DFT results

## Ag8Ge(100) [I4/mmm, no. 139], slab thickness = 4.3 Å
DFT (r2SCAN) results
surface formation energy: 1.06 J m-2

## Ni2TmP2(100) [I4/mmm, no. 139], slab thickness = 3.8 Å
DFT (PBEsol) results
surface formation energy: 1.63 J m-2

## MgZnSSe [P63mc], (10-10) surface, 6.9 Å film
DFT (PBEsol) results
surface formation energy: 0.50 J m-2

## SnGeO4 [Pmmm], (100) surface, 7.6 Å film
MACE-MPA-0+D3(BJ) (machine-learned potential) results
surface formation energy: 1.93 J m-2

## GdF3(100) [Pnma, no. 62], slab thickness = 9.8 Å
PBEsol+SOC results
surface formation energy: 0.96 J m-2

## Al(110) [I4/mmm, no. 139], slab thickness = 4.0 Å
AM05 results
remark: doubtful: it includes the strain energy of another functional's geometry
surface formation energy: 1.28 J m-2
expt.: Al (fcc, Fm-3m): mean surface energy = 1.085 J/m² (polycrystal)

## Y3Pd2Sn3 [P-62m], (10-10) surface, 6.5 Å film
DFT (PBEsol) results
surface formation energy: 1.43 J m-2

## CrCsSe2(11-20) [R-3m, no. 166], slab thickness = 9.6 Å
MACE-MPA-0 (machine-learned potential) results
surface formation energy: 0.27 J m-2